Q: What does PBEsol+U give for the (11-20) surface of NaFeO6I (P312) (10.0 Å film)?
A: The magnetic moment per atom is 0.44 Bohr magnetons per atom.